Computed values

Formula & Case & Theory & Remark & Quadrupole coupling C_Q of ¹⁷O [MHz] \\
\hline
amorphous InGaZnO4 (a-InGaZnO4) & O atom (bonded to 1 In and 3 Zn at 2.01 to 2.30 Å), quenched structure 7, no defects & HSE06 on r2SCAN geometries & such values missed their lab check; a learned potential made the glass & 3.10 \\